Compound	Case	Functional	Remark	Result
the reaction HCOOH* → HCOO* + H* on Rh(111) precovered with 1.9 (Cp) per nm²	1.57 nm² cell	rev-vdW-DF2	this method missed its lab check on clean surfaces' barriers	reverse reaction barrier with respect to separately adsorbed products 0.98 eV
reaction O2* → 2 O* on Ru(0001) precovered with 1.3 dmbd per nm²	1.59 nm² cell, dmbd: 2,3-dimethylbutadiene	RPBE//rev-vdW-DF2	-	reverse reaction barrier with respect to separately adsorbed products 3.73 eV
reaction H2* → 2 H* on Mo(110) precovered with 2.3 PhEt per nm²	1.75 nm² cell, PhEt: ethylbenzene	r2SCAN+rVV10//rev-vdW-DF2	the same calculation in rev-vdW-DF2 missed its lab check on clean surfaces' barriers	reverse reaction barrier with respect to separately adsorbed products 1.15 eV; transition-state level on the energy profile, with the gas-phase reactant as zero -0.42 eV
surface reaction SiI4(ad) → SiI3(ad) + I(ad) on the Si termination of tetragonal MoSi2(112) in the presence of preadsorbed Si (7.3 atoms per nm²)	simulation cell of 1.24 nm² in the surface plane	RPBE//rev-vdW-DF2	the surface itself rearranges; the layer rearranges into a lower form than its reference; the search may have missed a lower arrangement of the layer	reverse reaction barrier with respect to separately adsorbed products 1.75 eV